PBE+D3(BJ) predicts that a neutral Si-on-Zn antisite in ZnAl2SiO6 (P-3m1) (40-atom cell) has an avg. 1NN radial relaxation around the defect (+ outward, − inward) of -0.264 angstrom and a largest host-atom relaxation distance of 0.346 angstrom.

PBE+D3(BJ) gives the (11-20) surface of RbLuOS (R3m) (7.4 Å film) an ionization potential (IP) of 4.25 eV.